Computed values

With ωB97M-V/SMD//B3LYP-D4, we obtain for the first transition state in the aqueous cleavage of the Si-Si bond of SiHF2-SiH3 (a cluster model of silicon) by HF (3 further explicit waters, etchant at 1 mol/L, associative path; at this point: Si-F forms and 2 H transfers) a Wiberg bond index of the Si–Si bond to the leaving group of 0.95, a central Si atomic charge (IAO) of 1.33 e, an IAO charge on the leaving Si of 0.35 e and a Wiberg index for the partially formed Si-F bond of 0.11. With ωB97M-V/SMD//B3LYP-D4, we obtain for the second transition state in the aqueous cleavage of the Si-Si bond of Si(OH)3-SiH3 (a cluster model of silicon) by acid hydrolysis with H3O⁺ (3 further explicit waters, etchant at 1 mol/L, associative path; at this point: Si-Si breaks and 3 H transfers) a Wiberg bond index of the Si–Si bond to the leaving group of 0.23, a central Si atomic charge (IAO) of 1.88 e and an IAO charge on the leaving Si of -0.26 e. With ωB97M-V/SMD//B3LYP-D4, we obtain for the second transition state in the aqueous cleavage of the Si-Si bond of Si(OSiH3)(SiH3)2-SiH3 (a cluster model of silicon under its native oxide) by OH⁻ (3 further explicit waters, etchant at 1 mol/L, associative path; at this point: Si-Si breaks) a Wiberg bond index of the Si–Si bond to the leaving group of 0.51, a central Si atomic charge (IAO) of 0.95 e and an IAO charge on the leaving Si of -0.03 e. With ωB97M-V/SMD//B3LYP-D4, we obtain for the first transition state in the aqueous oxidation of the Si-Si bond of SiF3-SiH3 (a cluster model of silicon) by peracetic acid (3 further explicit waters, etchant at 1 mol/L, multistep oxidation; at this point: Si-O forms and H transfer) a Wiberg bond index of the Si–Si bond to the leaving group of 0.92, a central Si atomic charge (IAO) of 1.64 e, an IAO charge on the leaving Si of 0.33 e and a Wiberg index for the partially formed Si-O bond of 0.27. Calculations on the first transition state in the aqueous cleavage of the Si-Si bond of Si(SiH3)(CH3)(OH)-SiH3 (a cluster model of silicon with carbon) by OH⁻ (3 further explicit waters, etchant at 1 mol/L, associative path; at this point: Si-O forms and H transfer) with ωB97M-V/SMD//B3LYP-D4 yield a Wiberg bond index of the Si–Si bond to the leaving group of 0.94, a central Si atomic charge (IAO) of 0.91 e, an IAO charge on the leaving Si of 0.34 e and a Wiberg index for the partially formed Si-O bond of 0.06. With ωB97M-V/SMD//B3LYP-D4, we obtain for the first transition state in the aqueous cleavage of the Si-Si bond of SiH2-Si on an edge of a ten-atom cage cut from silicon and capped with H, as on a (100) face (a cluster model of silicon) by OH⁻ (3 further explicit waters, etchant at 1 mol/L, associative path; at this point: Si-O forms) a Wiberg bond index of the Si–Si bond to the leaving group of 0.98, a central Si atomic charge (IAO) of 0.33 e, an IAO charge on the leaving Si of 0.05 e and a Wiberg index for the partially formed Si-O bond of 0.16. Calculations on the second intermediate in the aqueous cleavage of the Si-Si bond of SiH2F-SiH3 (a cluster model of silicon) by HF2⁻ (3 further explicit waters, etchant at 1 mol/L, associative path; at this point: with the bond broken and a new group on the center) with ωB97M-V/SMD//B3LYP-D4 yield a Wiberg bond index of the Si–Si bond to the leaving group of 0.04, a central Si atomic charge (IAO) of 1.49 e and an IAO charge on the leaving Si of -0.29 e. Calculations on the transition state in the aqueous cleavage of the Si-Si bond of SiH2(SiH3)-SiH3 (a cluster model of silicon) by HF (3 further explicit waters, etchant at 1 mol/L, direct path with no adduct; at this point: Si-F forms, Si-Si breaks and 3 H transfers) with ωB97M-V/SMD//B3LYP-D4 yield a Wiberg bond index of the Si–Si bond to the leaving group of 0.14, a central Si atomic charge (IAO) of 0.85 e, an IAO charge on the leaving Si of -0.09 e and a Wiberg index for the partially formed Si-F bond of 0.56. Calculations on the first transition state in the aqueous oxidation of the Si-Si bond of Si(AsH2)(SiH3)(OH)-SiH3 (a cluster model of silicon with arsenic) by peracetic acid (3 further explicit waters, etchant at 1 mol/L, multistep oxidation; at this point: Si-O forms and H transfer) with ωB97M-V/SMD//B3LYP-D4 yield a Wiberg bond index of the Si–Si bond to the leaving group of 0.95, a central Si atomic charge (IAO) of 0.71 e, an IAO charge on the leaving Si of 0.35 e and a Wiberg index for the partially formed Si-O bond of 0.22. With ωB97M-V/SMD//B3LYP-D4, we obtain for the first intermediate in the aqueous cleavage of the Si-Si bond of SiH2(OH)-SiH2OH (a cluster model of silicon) by HF (3 further explicit waters, etchant at 1 mol/L, associative path; at this point: adduct) a Wiberg bond index of the Si–Si bond to the leaving group of 0.92, a central Si atomic charge (IAO) of 0.92 e, an IAO charge on the leaving Si of 0.75 e and a Wiberg bond order (WBO) of the new silicon–fluorine bond of 0.32. With ωB97M-V/SMD//B3LYP-D4, we obtain for the second transition state in the aqueous oxidation of the Si-Si bond of Si(SiH3)(PH2)(OH)-SiH3 (a cluster model of silicon with phosphorus) by peracetic acid (3 further explicit waters, etchant at 1 mol/L, multistep oxidation; at this point: Si-O forms, Si-Si breaks and O-O breaks) a Wiberg bond index of the Si–Si bond to the leaving group of 0.78, a central Si atomic charge (IAO) of 0.87 e and an IAO charge on the leaving Si of 0.34 e. Calculations on the intermediate in the aqueous oxidation of the Si-Si bond of SiH(OSiH3)(SiH3)-SiH3 (a cluster model of silicon's native oxide) by H2O2 (3 further explicit waters, etchant at 1 mol/L, multistep oxidation; at this point: adduct) with ωB97M-V/SMD//B3LYP-D4 yield a Wiberg bond index of the Si–Si bond to the leaving group of 0.92, a central Si atomic charge (IAO) of 0.71 e and an IAO charge on the leaving Si of 0.33 e.